First-principles data

Calculations on CH3C(O)NCH2* on Ru(10-15) with rev-vdW-DF2 yield a shortest bond from adsorbate C to surface Ru of 2.24 Å, a shortest bond from adsorbate N to surface Ru of 1.94 Å, a shortest bond from adsorbate O to surface Ru of 2.09 Å, a longest C-N bond length within the adsorbate of 1.44 Å, a C-C bond length within the adsorbate of 1.50 Å and a C-O bond length within the adsorbate of 1.29 Å.